Calculated properties

At the HSE06 on r2SCAN geometries level, a Ga atom (bonded to 4 O; 3.22 Å from the defect) at an O vacancy holding one H (charge +1; as H on metal; the missing O was bonded to 1 In, 1 Ga and 1 Zn; nearest metals Ga at 1.8 Å, Zn at 1.9 Å, In at 2.2 Å, Zn at 3.2 Å and Ga at 3.2 Å) in a-InGaZnO4 model prepared by cooling at 270 K/ps (remark: such values missed their lab check; a learned potential made the glass) shows a ⁷¹Ga C_Q of -12.7 MHz.